Computed values

Crystal & Symmetry & Case & Theory & Nearest-neighbour K–Sb distance, charge state 0 [Å] & Displacement of K from the lattice site in charge state 0 [Å] & Nearest-neighbour K–Sb distance, charge state -1 [Å] & Displacement of K from the lattice site in charge state -1 [Å] & Nearest-neighbour K–Sb distance, charge state -2 [Å] & Displacement of K from the lattice site in charge state -2 [Å] \\
\hline
AlSb & F-43m & K on Al's site & HSE06 & 3.14 & 1.45 & 3.04 & 1.36 & 3.01 & 1.21 \\